{"compound": "Ge₄Ir", "space_group": "#152", "system": "magnesium-for-germanium substitution (site 2 of 3), substitution level 1/24", "method": "hybrid DFT (HSE06)", "density of states within about 0.4 eV of the Fermi level [states/eV per atom]": 0.214}
{"compound": "molybdenum monophosphide", "space_group": "#156", "system": "tungsten-for-molybdenum substitution, substitution level 1/18", "method": "r2SCAN+SOC", "density of states within about 0.4 eV of the Fermi level [states/eV per atom]": 0.392}